Compound	Case	Functional	Remark	Result
initially clean TiN(100) in which N is replaced by 3 F, 8.4 per square nanometre	recoil ejection of F from the surface, one trajectory with 7.522 eV imparted along the outward normal to the topmost atom, F, held to the surface by 1 F-Ti bond, 0.71 nm² surface cell at 0 K	r²SCAN molecular dynamics	the fragment may still share charge with the slab where its flight was stopped	magnetic moment within the F's atomic spheres (at 6.35 fs) 0.03 μB; magnetic moment within the F's atomic spheres (at 13.54 fs) 0.06 μB; magnetic moment within the F's atomic spheres (at 20.4 fs) 0.14 μB; magnetic moment within the F's atomic spheres (at 29.74 fs) 0.25 μB; magnetic moment within the F's atomic spheres (at 40.13 fs) 0.31 μB; magnetic moment within the F's atomic spheres (at 51.31 fs) 0.37 μB
(110) surface of aluminum, initially bare, with 1.1 fluorine atoms added per square nanometer	recoil ejection of F from the surface, one trajectory with 6.581 eV imparted along the outward normal to the topmost atom, F, held to the surface by 1 F-Al bond, 0.90 nm² surface cell at 0 K	r²SCAN molecular dynamics	the fragment may still share charge with the slab where its flight was stopped	magnetic moment within the F's atomic spheres (at 6.87 fs) 0.00 μB; magnetic moment within the F's atomic spheres (at 14.92 fs) 0.00 μB; magnetic moment within the F's atomic spheres (at 22.86 fs) 0.00 μB; magnetic moment within the F's atomic spheres (at 34.17 fs) 0.00 μB; magnetic moment within the F's atomic spheres (at 47.46 fs) 0.29 μB; magnetic moment within the F's atomic spheres (at 59.46 fs) 0.40 μB